Calculated properties

Compound & Symmetry & Method & Lowest optical phonon frequency at Γ (imaginary shown as negative) [cm^-1] & Mean clamped-ion dielectric constant & Polarization-averaged long-wavelength refractive index \\
\hline
trigonal SrCa$_2$N$_2$ & #164 & PBEsol & 81.53 & 6.177 & 2.485 \\